PBE+U predicts that PrBi2O4I (space group P4/mmm) (at 4 GPa) has a largest atomic spin magnetic moment of 1.906 μ_B. SCAN gives Sn1 Te4 Ti1 (space group P2/m, no. 10) (remark: doubtful: it includes the strain energy of another functional's geometry) a formation energy of -0.38 eV atom⁻¹. r2SCAN meta-GGA gives Ge1 Mg2 O6 Sn1 (space group R3, no. 146) a theoretical direct band gap of 3.029 eV. DFT (PBE) predicts that Hf1 S1 Se1 (space group R3m, no. 160) (under uniaxial strain of -1% in the [1-100] direction) has a unit-cell parameter c of 18.34 angstrom, a mass density of 6.508 g/cm^3, an average nearest-neighbour interatomic distance of 2.597 angstrom, a shortest Hf nearest-neighbour distance of 2.550 angstrom, a maximum distance from Hf to its first-shell neighbors of 2.696 angstrom and a mean ε_trans of 0.222 %. PET-MAD-S 1.6+D3(BJ) (machine-learned potential) gives a nanosheet of boron arsenide an average in-plane Young's modulus of the sheet of 121.4 N/m. DFT (PBE) predicts that PbCd2SSe2 (space group P-3m1) (remark: doubtful) has a mean clamped-ion dielectric constant of 14.15 and a polarization-averaged long-wavelength refractive index of 3.762. DFT (PBE) predicts that Pb2ZnSeTe2 (space group I4mm) (on the lattice of Pb2CdSeTe2) (remark: doubtful) has a mean density of states in a window of roughly ±0.2 eV centred on EF of 0.098 states/eV per atom. PET-OMAD-S (machine-learned potential) gives lithium lanthanum tungstate (space group I-4, no. 82) (-1% (001) biaxial strain) a volume of 13.3 Å³ per atom.